r²SCAN predicts that an In atom (neighbours O at 2.02, 2.08, 2.08 and 2.18 Å; nearest metal Ga at 3.32 Å; 4.49 Å from the defect) at an O vacancy holding one H (charge 0; as H on metal; the missing O was bonded to 1 In, 1 Ga and 1 Zn; nearest metals Ga at 1.6 Å, In at 1.8 Å, Ga at 2.6 Å, Ga at 3.5 Å and Ga at 3.6 Å) in InGaZnO₄ in the amorphous phase (remark: not checked against measurements; a learned potential made the glass; the structure isn't a minimum in HSE06; this method's Ga and In couplings were 30 to 70% too small in two measured radicals; the isotropic part lacks core polarization; this form is never the stable one in HSE06) has a Fermi contact term for ¹¹⁵In of 47.6 MHz, a ¹¹⁵In hyperfine coupling tensor principal component (smallest in magnitude) of 45.1 MHz, a ¹¹⁵In HFCC (intermediate-magnitude principal component) of 45.5 MHz and a ¹¹⁵In hyperfine coupling tensor principal component (largest in magnitude) of 52.2 MHz.